Calculated properties

monoclinic HfO2 (P21/c), C on O's site next to interstitial Li, charge +1, on the O site with 4 Hf at 2.14 to 2.25 Å, atom: Hf with 6 O at 2.05 to 2.28 Å, 1 C at 2.13 Å and 1 Li at 2.81 Å, 2.1 Å from the defect
functional: r²SCAN
Hf Bader charge q (ground state): 2.51 e
Bader charge difference Δq of Hf (defective minus pristine crystal): -0.14 e